Computed values

formation of Si(OH)₂(CH₃)(SiH₃) and SiH₄ from Si(OH)(CH₃)(SiH₃)₂ and H₂O in aqueous solution, undissociated solutes at 1 mol L⁻¹ in pure water, no explicit solvent molecules; PBE0-D3(BJ)/SMD//B3LYP-D4 (remark: checked against only a few measurements); ΔG at 25 °C: -94.6 kJ mol⁻¹
formation of SiH₃(NH₂) and Si(OH)(NH₂)₂(OSiH₃) from Si(NH₂)₂(OSiH₃)(NHSiH₃) and H₂O in aqueous solution, undissociated solutes at 1 mol L⁻¹ in pure water, no explicit solvent molecules; r²SCAN-D4/SMD//B3LYP-D4 (remark: checked against only a few measurements); ΔG at 25 °C: -39.3 kJ mol⁻¹
formation of HCl and SiCl₂(OH)₂ from H₂O and SiCl₃(OH) in aqueous solution, undissociated solutes at 1 mol L⁻¹ in pure water, no explicit solvent molecules; DLPNO-CCSD(T)/CBS//B3LYP-D4 plus ωB97M-V/SMD solvation (remark: checked against only a few measurements); ΔG at 25 °C: -22.0 kJ mol⁻¹
formation of SiH₃(OH) and Si(OH)₂(OSiH₃)₂ from H₂O and Si(OH)(OSiH₃)₃ in aqueous solution, undissociated solutes at 1 mol L⁻¹ in pure water, no explicit solvent molecules; LC-ωPBE-D3(BJ)/SMD//B3LYP-D4 (remark: checked against only a few measurements); ΔG at 25 °C: 7.3 kJ mol⁻¹
formation of H₂O and GeH(SiH₃)₂(OGeH₃) from H₂O₂ and GeH(GeH₃)(SiH₃)₂ in aqueous solution, undissociated solutes at 1 mol L⁻¹ in pure water, no explicit solvent molecules; r²SCAN-D4/SMD//B3LYP-D4 (remark: checked against only a few measurements); ΔG at 25 °C: -323.1 kJ mol⁻¹
formation of H₂O and S(GeH₃)(OGeH₂OH) from H₂O₂ and S(GeH₃)(GeH₂OH) in aqueous solution, undissociated solutes at 1 mol L⁻¹ in pure water, no explicit solvent molecules; DLPNO-CCSD(T)/CBS//B3LYP-D4 plus ωB97M-V/SMD solvation (remark: checked against only a few measurements); ΔG at 25 °C: -179.4 kJ mol⁻¹
formation of BF₂(OH) and Si(OH)₄ from H₂O and Si(OH)₃(OBF₂) in aqueous solution, undissociated solutes at 1 mol L⁻¹ in pure water, no explicit solvent molecules; LC-ωPBE-D3(BJ)/SMD//B3LYP-D4 (remark: checked against only a few measurements); ΔG at 25 °C: -15.6 kJ mol⁻¹
formation of Si(OH)(SiH₃)₃ and SiH₄ from H₂O and Si(SiH₃)₄ in aqueous solution, undissociated solutes at 1 mol L⁻¹ in pure water, no explicit solvent molecules; ωB97M-V/C-PCM//B3LYP-D4 (remark: checked against only a few measurements); ΔG at 25 °C: -51.3 kJ mol⁻¹
formation of SiHF₃ and SiH₂F(OH) from HF and SiF₃(SiH₂OH) in aqueous solution, undissociated solutes at 1 mol L⁻¹ in pure water, no explicit solvent molecules; LC-ωPBE-D3(BJ)/SMD//B3LYP-D4 (remark: checked against only a few measurements; the continuum hydrates HF too weakly); ΔG at 25 °C: -147.8 kJ mol⁻¹
formation of SiF(OH)(AsH₂)(SiH₃) and SiH₄ from HF and Si(OH)(AsH₂)(SiH₃)₂ in aqueous solution, undissociated solutes at 1 mol L⁻¹ in pure water, no explicit solvent molecules; PBE0-D3(BJ)/SMD//B3LYP-D4 (remark: checked against only a few measurements; the continuum hydrates HF too weakly); ΔG at 25 °C: -115.4 kJ mol⁻¹
aqueous reaction Si(CH3)2(OCH3)(CH2OC(O)(C(CH3)(=CH2))) + H2O → Si(OH)(CH3)2(CH2OC(O)(C(CH3)(=CH2))) + CH3OH, undissociated solutes at 1 mol L⁻¹ in pure water, no explicit solvent molecules; LC-ωPBE-D3(BJ)/SMD//B3LYP-D4 (remark: checked against only a few measurements); ΔG at 25 °C: -10.3 kJ mol⁻¹
aqueous reaction H9FN6Si4 (SMILES F[Si]12N[SiH]3N[SiH](N[SiH](N3)N1)N2) + H3PO4 → H12FN6O4PSi4 (SMILES N[SiH]1N[SiH]2N[SiH](N1)N[Si](F)(OP(=O)(O)O)N2), undissociated solutes at 1 mol L⁻¹ in pure water, no explicit solvent molecules; ωB97M-V/SMD//B3LYP-D4 (remark: checked against only a few measurements); ΔG at 25 °C: -135.8 kJ mol⁻¹; electronic reaction energy ΔE: -191.3 kJ mol⁻¹